Compound	Space group	Case	Method	Remark	Result
intermetallic IrCu	Pm$\bar{3}$m	-	PET-OMat-S (machine-learned potential)	-	volume per atom 13.2 Å³ per atom
LiCoN (lithium cobalt nitride)	Pmn2$_1$	(010) plane strained biaxially by +4.5%, remaining dimensions unchanged	r2SCAN meta-GGA	-	D(E) averaged from about 0.2 eV below to about 0.2 eV above E$_F$ 0.581 states/eV per atom; E(ε) − E(0) 27.90 meV/atom; average of the two in-plane principal stresses (tension taken as positive) 9.941 GPa
CePtZn2	Cmcm	-	GGA-PBEsol	-	volume per atom 18.2 Å³ per atom
HfSeCl$_2$	R3m	-	DFT-LDA	-	ΔE$_f$ -1.25 eV per atom
MgZn$_2$O$_3$ (magnesium zinc oxide)	P3m1	+1.2% [11$\bar{2}$0] uniaxial strain	GGA-PBEsol	doubtful	average ε$_∞$ 4.262; orientationally averaged refractive index in the long-wavelength limit 2.064
NaMnPO$_5$	P$\bar{1}$	+3% shear, axes [001] and [010]	HSE06 hybrid DFT	-	computed band gap E$_g$ 2.37 eV
B$_2$SbAs	Cm	+1% [100] uniaxial strain	HSE06 hybrid DFT	-	computed band gap E$_g$ 1.25 eV
Ba4Al6O12Te	I-43m	-	HSE06 hybrid DFT	-	computed band gap E$_g$ 3.74 eV
Co5NiCu	I4mm	-	GGA-PBEsol	-	D(E) averaged from about 0.2 eV below to about 0.2 eV above E$_F$ 1.034 states/eV per atom; DOS spin polarization near E$_F$ -69.19 %; largest local spin magnetic moment μ$_{spin}$ 1.672 Bohr magnetons
MnCu$_5$Sb (manganese copper antimonide)	P4/mmm	-	r2SCAN meta-GGA	-	ΔE$_f$ 0.09 eV per atom
MoCo3	P-6m2	-	GGA-PBEsol	-	D(E) averaged from about 0.2 eV below to about 0.2 eV above E$_F$ 1.127 states/eV per atom; mean magnitude of the group velocity on the Fermi surface 2.917 10⁵ m/s; DOS spin polarization near E$_F$ -25.39 %; largest local spin magnetic moment μ$_{spin}$ 1.620 Bohr magnetons; magnetocrystalline anisotropy energy (positive for an easy axis) 0.081 meV/atom; MAE per unit volume (positive for easy-axis anisotropy) 1.112 MJ/m³
Ta$_2$SiC	P6$_3$/mmc	-	DFT-LDA	-	D(E) averaged from about 0.2 eV below to about 0.2 eV above E$_F$ 0.327 states/eV per atom